## hexagonal Sc3Ni2Al4 [P-6]
r2SCAN meta-GGA results
bulk modulus: 106 GPa

## monoclinic AgCuIn2Te2S2 [C2]
r2SCAN+rVV10 results
bulk modulus: 57 GPa

## Ga7SbSe20 [Cm], (001) surface
r2SCAN+rVV10 results
surface energy: 0.20 J/m2

## orthorhombic Sr2ThO4 [Pbam]
DFT (PBEsol) results
calculated band gap: 3.39 eV